Simulation summary

1. SrFe3O(PO4)3 in P21/m: r²SCAN+U ΔHf -2.40 eV/atom
2. Mn3Al9Si in P63/mmc, dilute Ga solute: DFT (r2SCAN) (remark: it replaces Al) dissolution energy at saturation 0.05 eV, ΔV -0.2 Å³ per solute atom
3. Sr2Ca3Ag2 in C2/m, (001) facet, Ca-terminated, with Ag beneath: DFT (r2SCAN) scalar surface stress ½ Tr f (positive if tensile) 0.3 N/m
4. LaYV2O8 in I-4m2, (101) facet, La-terminated, with 2 O beneath, from the bulk band edges: DFT (r2SCAN) ionization energy 5.27 eV